First-principles data

- Heusler Co2MnGa in Fm-3m, +3% uniaxial strain along [111]: r²SCAN volume per atom 11.7 Å³ per atom
- Ga3 In1 S2 Te4 in #1: PET-OMat-S (machine-learned potential) Hill shear modulus 14.58 GPa, aggregate Young's modulus Y (VRH) 35.26 GPa, highest Gamma-point phonon wavenumber of the calculated cell 352.0 1/cm, alloy formation enthalpy from the Cc parent compounds Ga₂STe₂ and In₂STe₂ 2.842 meV per atom, Poisson's ratio from the Hill-averaged bulk and shear moduli 0.209, longitudinal acoustic velocity (polycrystalline average) 2.896 km/s